Calculated properties

1. clean 2×1-reconstructed Ge(001) surface, band of the symmetric As-H stretch of AsH2 bonded to Ge (one mode per cell) at the reacting site after the step AsH3(g) → AsH2* + H* (at the two atoms of one dimer (bare Ge and bare Ge)), simulation cell of 2.6 nm²: GGA-PBEsol (remark: the product may have lower forms) mean bond distance of the stretching bonds 1.538 Å
2. α-cristobalite SiO2(101) with 4.9 single silanols per nm², band of the O-H stretch of OH bonded to Hf (the 2nd highest in wavenumber of 3 such; one mode per cell) at the reacting site before the step Hf-O-H* + GaMe3 → Hf-O-GaMe2* + CH4 (earlier: HfCl4 binds at O-H and loses Cl as HCl, then H2O replaces the grafted group's Cl with OH, releasing HCl (three times)), 1.6 nm² cell: GGA-PBEsol mean bond distance of the stretching bonds 0.969 Å
3. (2×2)-O/Ir(111), 0.25 ML in fcc hollow sites, band of the C-H stretch of CH bonded to two C and Pt (3 modes per cell) at the reacting site after the step Pt(MeCp)Me3 → C9H15Pt* + H* (Pt(MeCp)Me3 dissociates at a C-H bond of the ring's methyl), simulation cell of 1.0 nm²: rev-vdW-DF2 (remark: the product may have lower forms) mean bond distance of the stretching bonds 1.090 Å
4. bare Rh(111) surface, band of the antisymmetric Rh-O stretch of O bonded to C and three Rh (mixed with the skeletal bend at Rh bonded to O and 9 Rh; 2 modes per cell) at the reacting site before the step OMe* → O* + CH3* (earlier: OMe is adsorbed alone), simulation cell of 1.0 nm²: GGA-PBEsol mean bond distance of the stretching bonds 2.117 Å
5. NH2/NH-terminated β-Si3N4(0001) (6.0 NH2 nm⁻², 6.0 NH nm⁻²), band of the antisymmetric Si-N stretch of NH bonded to two Si (the lower in wavenumber of 2 such; one mode per cell) at the reacting site after the step N-H* + Si(nPr)Cl3 → N-Si(nPr)Cl2* + HCl, simulation cell of 1.5 nm²: rev-vdW-DF2 (remark: the product may have lower forms) mean bond distance of the stretching bonds 1.721 Å
6. AlN(10-10), with one NH2 on each top Al and one H on each top N, band of the Hf-N stretch of N bonded to two C and Hf (mixed with the rock of CH3 bonded to N; 2 modes per cell) at the reacting site after the step N-H* + Hf(NMe2)4 → N-Hf(NMe2)3* + HNMe2, 0.9 nm² cell: GGA-PBEsol (remark: the product may have lower forms) mean bond distance of the stretching bonds 2.056 Å
7. amorphous InGaZnO4 surface with 6.9 OH groups per nm², band of the antisymmetric Zn-O stretch of O bonded to Hf and two Zn (one mode per cell) at the reacting site before the step O-HfCl3* + H2O → O-HfCl2(OH)* + HCl (earlier: HfCl4 binds at O-H and loses Cl as HCl), simulation cell of 1.2 nm²: GGA-PBEsol (remark: one small patch, and a learned potential made the glass; other bonds also changed, which the equation doesn't show) mean bond distance of the stretching bonds 1.965 Å
8. hydroxylated α-Al2O3(0001) with a bridging OH density of 15.3 nm⁻², band of the Al-O stretch of OH bonded to two Al (mixed with the Al-O stretch of OH bonded to two Al and Ti; the lower in wavenumber of 2 such; one mode per cell) at the reacting site after the step O-SiMe3* + TiCl4 → O-TiCl3* + SiMe3Cl (earlier: SiMe3(NMe2) binds at O-H and loses NMe2 as HNMe2), simulation cell of 1.4 nm²: r2SCAN+rVV10 (remark: the product may have lower forms) mean bond distance of the stretching bonds 1.836 Å, Cartesian force constant of the bonded pair projected onto the bond axis 9.1 eV/Å²
9. clean h-La2O3(0001) surface, band of the symmetric Si-C stretch of CH3 bonded to Si (one mode per cell) at the reacting site after the step SiMe3(NMe2) → SiMe3* + NMe2*, simulation cell of 1.2 nm²: rev-vdW-DF2 (remark: the product may have lower forms) mean bond distance of the stretching bonds 1.882 Å
10. (110) face of GaAs whose topmost Ga atoms each carry one OH and whose topmost As atoms each carry one H, band of the symmetric Mo-O stretch of O bonded to Mo (one mode per cell) at the reacting site after the step O-H* + MoO2Cl2 → O-MoO2Cl* + HCl, simulation cell of 1.4 nm²: GGA-PBEsol (remark: the product may have lower forms) mean bond distance of the stretching bonds 1.709 Å
11. clean 2×1-reconstructed Si(001) surface, band of the C-H stretch of CH bonded to three Si (one mode per cell) at the reacting site after the step AsH3(g) → AsH2* + H* (at the two atoms of one dimer (bare Si and bare C)), simulation cell of 2.4 nm²: rev-vdW-DF2 (remark: the product may have lower forms) mean bond distance of the stretching bonds 1.108 Å
12. hydroxylated monoclinic HfO2(-111) with terminal and bridging OH densities of 2.3 and 2.3 nm⁻² respectively, band of the antisymmetric Hf-O stretch of O bonded to three Hf and Mo (mixed with the Hf-O stretch of OH bonded to two Hf; the higher in wavenumber of 2 such; one mode per cell) at the reacting site after the step O-H* + MoF6 → O-MoF5* + HF, simulation cell of 1.3 nm²: r2SCAN+rVV10 (remark: other bonds also changed, which the equation doesn't show; the product may have lower forms) mean bond distance of the stretching bonds 2.231 Å, Cartesian force constant of the bonded pair projected onto the bond axis 2.2 eV/Å²
13. hydroxylated bixbyite Y2O3(111) surface with 3.1 bridging OH/nm², band of the Mo-Cl stretch of Cl bonded to Mo (mixed with the skeletal bend at Mo bonded to Cl and three O; one mode per cell) at the reacting site after the step O-H* + MoO2Cl2 → O-MoO2Cl* + HCl, simulation cell of 1.9 nm²: rev-vdW-DF2 (remark: the product may have lower forms) mean bond distance of the stretching bonds 2.274 Å
14. bare Mo(110) surface, band of the Mo-N stretch of NH2 bonded to Mo and N (mixed with the skeletal bend at NH bonded to two Mo and N; antisymmetric Mo-N stretch of NH bonded to two Mo and N; one mode per cell) at the reacting site after the step N2H4 → NHNH2* + H* (N2H4 dissociates at a bond to H), simulation cell of 1.1 nm²: rev-vdW-DF2 (remark: the product may have lower forms) mean bond distance of the stretching bonds 2.276 Å